At the r2SCAN+rVV10 level, Sn4OSe3 (Pmn21) shows an electrons per atom (filled shells, Se 4p) of 4.5 and a band centre from the valence band top (filled shells, Se 4p) of -2.98 eV.
At the DFT-r2SCAN level, MgBa$_2$C$_6$O$_6$N$_6$ (R-3) shows an electrons per atom (filled shells, Ba 5p) of 6.0, a band centre from the valence band top (filled shells, Ba 5p) of -10.40 eV, an electrons per atom (filled shells, C 2p) of 1.8, a band centre from the valence band top (filled shells, C 2p) of -6.05 eV, an electrons per atom (filled shells, O 2p) of 4.9 and a band centre from the valence band top (filled shells, O 2p) of -2.86 eV.
According to DFT-r2SCAN, V2MnRh9 (P4/mmm) has an electrons per atom (filled shells, V 3d) of 3.7, a band centre from the Fermi level (filled shells, V 3d) of -2.34 eV, an electrons per atom (filled shells, Mn 3d) of 5.5, a band centre from the Fermi level (filled shells, Mn 3d) of -2.84 eV, an electrons per atom (filled shells, Rh 4d) of 8.2 and a band centre from the Fermi level (filled shells, Rh 4d) of -3.03 eV.
According to DFT-r2SCAN, PdCu$_2$GeSe$_4$ (I-42m) has an electrons per atom (filled shells, Ge 4p) of 2.2, an electrons per atom (filled shells, Se 4p) of 4.5 and a band centre from the Fermi level (filled shells, Se 4p) of -3.84 eV.
At the DFT-r2SCAN level, intermetallic YScZn$_6$ (P4/mmm) shows an electrons per atom (filled shells, Y 4d) of 3.4, a band centre from the Fermi level (filled shells, Y 4d) of -2.53 eV, an electrons per atom (filled shells, Sc 3d) of 2.6, a band centre from the Fermi level (filled shells, Sc 3d) of -2.21 eV, an electrons per atom (filled shells, Zn 3d) of 10 and a band centre from the Fermi level (filled shells, Zn 3d) of -7.79 eV.
According to r2SCAN+rVV10, Na$_2$I$_3$Br$_6$ (C2/c) has an electrons per atom (filled shells, I 5p) of 4.7, a band centre from the Fermi level (filled shells, I 5p) of -2.25 eV, an electrons per atom (filled shells, Br 4p) of 5.4 and a band centre from the Fermi level (filled shells, Br 4p) of -2.19 eV.
According to DFT-r2SCAN, CmCoH$_6$ (R-3m) has an electrons per atom (filled shells, H 1s) of 1.1 and a band centre from the valence band top (filled shells, H 1s) of -3.94 eV.
At the r2SCAN+rVV10 level, the gadolinium telluride GdTe (Fm-3m) shows an electrons per atom (filled shells, Gd 5d) of 2.3, an electrons per atom (filled shells, Gd 4f) of 7.1, a band centre from the Fermi level (filled shells, Gd 4f) of -6.32 eV, an electrons per atom (filled shells, Te 5s) of 1.6, a band centre from the Fermi level (filled shells, Te 5s) of -12.75 eV and an electrons per atom (filled shells, Te 5p) of 4.4.